| Formula | System | Functional | Remark | 0/-2 trap level above the valence band edge of 4H-SiC [eV] |
|---|---|---|---|---|
| Si vacancy near the interface of SiO2 on the (1-100) face of 4H-SiC | 4H-SiC, 1.1 Å in from interface 2, bonding 3 C + 1 O | HISS | one site in one model; the defect moves or rebonds away from this site; includes a wider rearrangement of the stack; its rebonding leaves an atom further out short of a bond; a broken-symmetry spin state; the same calculation in HSE06 missed its lab check | 2.67 |